crystal  functional  remark  result
monoclinic SrBi2O4 (100) grown on cubic ZrO2 (110)  r2SCAN+rVV10 with HSE06 band edges  -  band offset VBM(film) − VBM(substrate) 0.19 eV; band offset CBM(film) − CBM(substrate) -1.27 eV
tetragonal InBi (102) on top of cubic Ba2MgWO6 (111)  r2SCAN+rVV10  -  smallest cross-interface atomic separation 2.15 angstrom; interface dipole 1.92 eV
bilayer with SnS2 on top of WSeTe  HSE06 with r2SCAN's spin-orbit shift  unreliable, as it has next to no gap  theoretical band gap Eg of the bottom layer 1.493 eV; theoretical band gap Eg of the top layer 2.457 eV
α-FeSi2/Si (111), with Al segregation  r2SCAN with HSE06 band edges  this method failed its lab check  Schottky barrier height for electrons 0.66 eV; Schottky barrier height for holes 0.46 eV
CsCl-type PrMg (111) on top of tetragonal MoO2 (101)  r2SCAN+rVV10  -  work of separation 3.28 J/m²; smallest cross-interface atomic separation 1.97 angstrom
orthorhombic Ni2Si (001) on top of Cu3Au-type VIr3 (100)  r2SCAN+rVV10  -  work of separation 5.08 J/m²; smallest cross-interface atomic separation 2.23 angstrom; contact potential difference Φ(film) − Φ(substrate) -0.59 eV
HfGa3/Ge (100)  r2SCAN with HSE06 band edges  this method failed its lab check  Schottky barrier height for electrons 0.51 eV; Schottky barrier height for holes 0.14 eV
W(110) on LaAlO3(10−10) (rhombohedral perovskite structure)  r2SCAN+rVV10 with HSE06 band edges  -  Schottky barrier height for electrons 1.49 eV
P-6m2 MoP(10-11) on R-3m B(10-11)  r2SCAN+rVV10  -  smallest cross-interface atomic separation 2.08 angstrom
largely disordered Ba3Re/HfO2, with 7 interfacial O atoms per nm²  DFT (r2SCAN)  a learned potential made the glass; this method failed its lab check  effective work function of the metal on the dielectric 3.429 eV
ScP/3C-SiC (110)  DFT (r2SCAN)  -  interface energy E_int 2.64 J/m²
hexagonal NbN (10-10)/tetragonal SnO2 (110) contact  r2SCAN+rVV10 with HSE06 band edges  this method failed a lab check: a barrier's change between two metals on one substrate  Schottky barrier height for electrons 0.22 eV; Schottky barrier height for holes 2.63 eV